Computed values

We ran HISS on a (1 0 0)-oriented surface of beta-RbCrCl3 (18.0 Å slab) (remark: not the ground state) and found that its net spin moment is 0.80 μB/atom.
When a (11-20)-oriented surface of BaMoF6 (R-3m) (7.5 Å slab) is calculated with r2SCAN+D3(BJ)-ATM, the net spin moment is 0.25 μB/atom.
When a (100)-oriented slab of Ba2TiSe4 (ca. 7 Å thick, in the ordered crystal's own setting, outermost Se sites occupied by Te) is calculated with r2SCAN (remark: doubtful: the smearing may have much effect on the result), the net spin moment is 0.00 μB/atom.
When a (0 1 0)-oriented surface of NbMoAl6 (C2/m) (7.7 Å slab) is calculated with PBEsol, the net spin moment is 0.00 μB/atom.
We ran PBEsol on a (0 1 0)-oriented surface of GdTaO4 (P2/c) (16.4 Å slab) and found that its net spin moment is 1.17 μB/atom.
We ran r2SCAN on the (110) surface of MnFe2Ga (Fm-3m) (6.0 Å film) (remark: not the ground state) and found that its net spin moment is 1.97 μB/atom.
When a (1 0 0)-oriented surface of Co3Ag2Cu2 (I4mm) (4.0 Å slab) is calculated with HSE06, the net spin moment is 0.90 μB/atom.
We ran PBEsol on a (1 0 0)-oriented surface of FeNi4Al (C2/m) (11.4 Å slab) and found that its net spin moment is 0.62 μB/atom.
When V5CrPd2 (P-4m2) is calculated with rev-vdW-DF2 (remark: doubtful), the net spin moment is 0.07 μB/atom.
When Co2Cu5Al (Pmm2) is calculated with r2SCAN, the net spin moment is 0.39 μB/atom.
When a (1 0 0)-oriented surface of Cs2NiCl5 (I4mm) (7.2 Å slab) is calculated with r2SCAN+rVV10, the net spin moment is 0.12 μB/atom.
When the (10-10) surface of CdCo2F6 (P-31m) (13.4 Å film) is calculated with PBEsol, the net spin moment is 0.67 μB/atom.
We ran r2SCAN on HfFeIr2Co2Ga2 (P-4m2) and found that its net spin moment is 0.73 μB/atom.
When a (0001)-oriented slab of NiCu2Al2 (ca. 10 Å thick, in the ordered crystal's own setting, outermost Al sites occupied by Mg) is calculated with HSE12s, the net spin moment is 0.23 μB/atom.
When a (0 0 1)-oriented surface of VAl12 (Im-3) (3.8 Å slab) is calculated with r2SCAN, the net spin moment is 0.29 μB/atom.
When Co2Pd2Ni5 (C2/m) is calculated with r2SCAN, the net spin moment is 0.92 μB/atom.
When a (1 0 0)-oriented surface of V8Ni (I4/mmm) (13.0 Å slab) is calculated with r2SCAN (remark: doubtful), the net spin moment is 0.34 μB/atom.
When the (001) surface of IrIn2O6 (P42/mnm) (14.7 Å film) is calculated with PBEsol, the net spin moment is 0.03 μB/atom.
When a (1 0 0)-oriented surface of VHfTaO6 (P42nm) (4.7 Å slab) is calculated with r2SCAN, the net spin moment is 0.22 μB/atom.
We ran r2SCAN on a (1 1 0)-oriented surface of CrPt5 (P4/mmm) (5.7 Å slab) (remark: doubtful: the cells may differ in a second way, such as a distortion that only some of them made, so their differences needn't come from the stated change) and found that its net spin moment is 0.52 μB/atom.
We ran PBEsol on the (100) surface of Hf2TiGa2 (P4/mbm) (6.9 Å film) and found that its net spin moment is 0.40 μB/atom.
We ran PBEsol on PdFe5Pt (Cm) and found that its net spin moment is 2.05 μB/atom.
We ran r2SCAN on a (1 1 0)-oriented surface of inverse Heusler Mn2CoGa (F-43m) (4.0 Å slab) and found that its net spin moment is 2.39 μB/atom.
We ran PBEsol+SOC on SrPuO4 (R-3m) and found that its net spin moment is 0.30 μB/atom.
When a (101)-oriented slab of Ta3WMn2 (film thickness ~12 Å, {310}-oriented with respect to the parent cubic axes) is calculated with HISS, the net spin moment is 0.35 μB/atom.
We ran HSE06 on Zr3Fe (P4/mmm) and found that its net spin moment is 0.15 μB/atom.
We ran r2SCAN on a (11-20)-oriented surface of CsFeGaF6 (P312) (10.8 Å slab) and found that its net spin moment is 0.44 μB/atom.
When a (1 1 0)-oriented surface of Sc4AgCu (P4/mmm) (9.1 Å slab) is calculated with r2SCAN (remark: doubtful), the net spin moment is 0.13 μB/atom.
We ran OFR2 on Co7Pt (Fm-3m) and found that its net spin moment is 1.51 μB/atom.
We ran HSE06 on Mn2FePtNi4Pd4 (P1) and found that its net spin moment is 1.39 μB/atom.
When Pu2Pt (Pnma) is calculated with optPBE-vdW, the net spin moment is 3.84 μB/atom.
We ran vdW-DF-C09 on the (100) surface of Co2PdSi2 (P4/mbm) (6.6 Å film) and found that its net spin moment is 0.16 μB/atom.